BEEF-vdW predicts that AlIn4CuO8 [F-43m, cubic] (remark: doubtful: it includes the strain energy of another functional's geometry) has a formation energy of -1.57 eV atom⁻¹.

PBEsol predicts that TaIr8 [I4/mmm] has a formation energy of -0.25 eV atom⁻¹.

r²SCAN+D3(BJ) predicts that Si2C3 [Imma, orthorhombic] (+1.6% biaxial strain in the (010) plane) has a cell volume per atom of 11.2 A^3/atom.

rVV10 predicts that C8H6I4 [P-1] (at 3 GPa) (remark: without LO-TO splitting) has a highest optical phonon frequency at Γ of 3103 cm⁻¹.

rigid-ion Morse (force field) gives cuprite red copper oxide (+4.5% shear strain between [110] and [001]) a strain energy of 1.640 meV/atom and a shear stress σ_s of 0.916 GPa.

MACE-MPA-0 (machine-learned potential) predicts that Rh5Fe2Si [Pbam, orthorhombic] has a lowest zone-center optical phonon frequency (negative if imaginary) of 59.91 cm⁻¹.

LDA predicts that BiMnLiO [Pmma, orthorhombic] (remark: doubtful: it includes the strain energy of another functional's geometry) has a formation energy of -1.01 eV atom⁻¹.

MS-B86bl predicts that Fe4NiGa2 [R-3m] (remark: doubtful: it includes the strain energy of another functional's geometry) has a formation energy of -0.22 eV atom⁻¹.

DSH+SOC predicts that C4H7I2NS2 [Cc, monoclinic] (+2.4% uniaxial strain along [010]) has a calculated smallest direct gap of 4.114 eV.

r²SCAN gives SiTa [I-4m2, tetragonal] a density of 10.40 g/cm3, a nearest-neighbor distance averaged over all atoms of 2.525 Å, a unit-cell parameter a of 4.846 Å, a length of lattice vector c of 2.843 Å and an average distance from the Ta site to its 6 nearest neighbors of 2.631 Å.

r²SCAN gives CaBAsO5 [P3_121, trigonal] (on the lattice of CaBPO5) an electron effective mass of 0.58 m₀.

WC predicts that BiLiO2 [P2_1/m, monoclinic] has an electron effective mass of 0.73 m₀.

BEEF-vdW predicts that W2V3 [R-3m, rhombohedral] has a cell volume per atom of 14.5 A^3/atom.

PET-OMat-S+D3(BJ) (machine-learned potential) predicts that B1 rubidium fluoride (-1% uniaxial strain along [110]) has a strain energy of 0.245 meV/atom and a uniaxial stress (+ tensile, − compressive) of -0.334 GPa.

LDA gives Ni5Mn [Cmmm, orthorhombic] a net spin moment of 0.91 μB per atom.

HISS predicts that AlHf2O [P6_3/mmc, hexagonal] has an average DOS within approximately ±0.2 eV of the Fermi level of 0.317 states/eV per atom.